When Hf4CN (Imma) is calculated with DFT-r2SCAN, the unscreened plasma energy of free electrons is 3.11 eV, the least unscreened plasma energy over polarisations is 3.03 eV, the lowest plasmon is 17.97 eV, the sunlight absorbed by an opaque piece is 46 %, the daylight through a 10 nm film is 28 % and the width of hyperbolic range is 0.00 eV. We ran DFT-r2SCAN on Mg2Au3Al (Cmmm) and found that its unscreened plasma energy of free electrons is 7.94 eV, its least unscreened plasma energy over polarisations is 7.22 eV, its lowest plasmon is 14.98 eV, its plasmonic quality −ε1/ε2 at 633 nm is 1.3, its sunlight absorbed by an opaque piece is 17 % and its daylight through a 10 nm film is 18 %. When Au₃Ca₂Zn₆ (P6̄2m) is calculated with DFT-r2SCAN, the unscreened plasma energy of free electrons is 5.16 eV, the least unscreened plasma energy over polarisations is 4.59 eV, the lowest plasmon is 8.13 eV, the plasmonic quality −ε1/ε2 at 633 nm is 1.2, the sunlight absorbed by an opaque piece is 22 % and the daylight through a 10 nm film is 28 %. When CoSc₂Zn (Fm3̄m) is calculated with DFT-r2SCAN, the unscreened plasma energy of free electrons is 4.65 eV, the lowest plasmon is 13.64 eV, the sunlight absorbed by an opaque piece is 47 %, the daylight through a 10 nm film is 31 % and the mean interband ε2 from 800 to 2500 nm is 18. We ran DFT-r2SCAN on NbPd12Al3 (P4/mmm) and found that its unscreened plasma energy of free electrons is 3.36 eV, its least unscreened plasma energy over polarisations is 2.41 eV, its plasmonic quality −ε1/ε2 at 633 nm is 0.09, its sunlight absorbed by an opaque piece is 38 %, its daylight through a 10 nm film is 14 % and its width of hyperbolic range is 0.00 eV. We ran DFT-r2SCAN on SrYIn2 (P4/mmm) and found that its unscreened plasma energy of free electrons is 4.61 eV, its lowest plasmon is 11.58 eV, its plasmonic quality −ε1/ε2 at 633 nm is 0.10, its sunlight absorbed by an opaque piece is 40 %, its daylight through a 10 nm film is 19 % and its width of hyperbolic range is 0.00 eV. When Ir₂La₃RhSn₃ (P6̄2m) is calculated with DFT-r2SCAN, the unscreened plasma energy of free electrons is 2.80 eV, the least unscreened plasma energy over polarisations is 2.61 eV, the lowest plasmon is 13.56 eV, the sunlight absorbed by an opaque piece is 48 %, the daylight through a 10 nm film is 24 % and the width of hyperbolic range is 0.00 eV. We ran DFT-r2SCAN on CaHf₂Ir₃ (P4/mmm) and found that its unscreened plasma energy of free electrons is 4.43 eV, its least unscreened plasma energy over polarisations is 3.51 eV, its lowest plasmon is 12.90 eV, its plasmonic quality −ε1/ε2 at 633 nm is 0.39, its sunlight absorbed by an opaque piece is 43 % and its daylight through a 10 nm film is 38 %. When La₃Ru₂Zn (P4/mmm) is calculated with DFT-r2SCAN, the unscreened plasma energy of free electrons is 4.32 eV, the least unscreened plasma energy over polarisations is 3.15 eV, the lowest plasmon is 11.01 eV, the sunlight absorbed by an opaque piece is 41 %, the daylight through a 10 nm film is 20 % and the width of hyperbolic range is 0.00 eV. When Al₇Th₂ (Pbam) is calculated with DFT-r2SCAN, the unscreened plasma energy of free electrons is 3.64 eV, the least unscreened plasma energy over polarisations is 3.50 eV, the lowest plasmon is 14.63 eV, the plasmonic quality −ε1/ε2 at 633 nm is 0.41, the sunlight absorbed by an opaque piece is 30 % and the daylight through a 10 nm film is 12 %. We ran DFT-r2SCAN on CuPd₂Ta (Pmmn) and found that its unscreened plasma energy of free electrons is 4.06 eV, its least unscreened plasma energy over polarisations is 3.42 eV, its lowest plasmon is 23.04 eV, its sunlight absorbed by an opaque piece is 45 %, its daylight through a 10 nm film is 17 % and its width of hyperbolic range is 0.00 eV. We ran DFT-r2SCAN on Al₄La (I4/mmm) and found that its unscreened plasma energy of free electrons is 5.01 eV, its least unscreened plasma energy over polarisations is 4.84 eV, its lowest plasmon is 13.49 eV, its plasmonic quality −ε1/ε2 at 633 nm is 0.11, its sunlight absorbed by an opaque piece is 35 % and its daylight through a 10 nm film is 18 %. We ran r²SCAN+rVV10 on ordered LaTe₀.₂₅Se₀.₂₅S₀.₅ (P2/m) and found that its unscreened plasma energy of free electrons is 2.67 eV, its least unscreened plasma energy over polarisations is 1.65 eV, its lowest plasmon is 11.29 eV, its plasmonic quality −ε1/ε2 at 633 nm is 0.76, its sunlight absorbed by an opaque piece is 48 % and its daylight through a 10 nm film is 75 %. We ran DFT-r2SCAN on Al₄Ca₂CuZn₃ (P4̄m2) and found that its unscreened plasma energy of free electrons is 6.10 eV, its least unscreened plasma energy over polarisations is 5.81 eV, its lowest plasmon is 13.15 eV, its plasmonic quality −ε1/ε2 at 633 nm is 0.14, its sunlight absorbed by an opaque piece is 34 % and its daylight through a 10 nm film is 26 %. When Al₂CoFe (I4/mmm) is calculated with DFT-r2SCAN, the unscreened plasma energy of free electrons is 3.51 eV, the least unscreened plasma energy over polarisations is 3.41 eV, the lowest plasmon is 19.47 eV, the sunlight absorbed by an opaque piece is 49 %, the daylight through a 10 nm film is 28 % and the width of hyperbolic range is 0.00 eV. When In₃Pt₄Sr₂Y (P4̄m2) is calculated with DFT-r2SCAN, the unscreened plasma energy of free electrons is 3.72 eV, the least unscreened plasma energy over polarisations is 2.34 eV, the lowest plasmon is 11.32 eV, the plasmonic quality −ε1/ε2 at 633 nm is 0.71, the sunlight absorbed by an opaque piece is 40 % and the daylight through a 10 nm film is 42 %.